r2SCAN+U gives PuMoF6 (space group C2/m) a ΔHf of -3.42 eV per atom.
r2SCAN meta-GGA predicts that the La-Ni-Cu compound La₃Ni₄Cu₂ (space group C2/m) has a main component Vzz of the EFG tensor at Cu of 7.03 ×10²¹ V/m², an EFG asymmetry (Cu) of 0.50, an abs(CQ) for Cu of 37.4 MHz and a highest-frequency Cu NQR line of 19.4 MHz.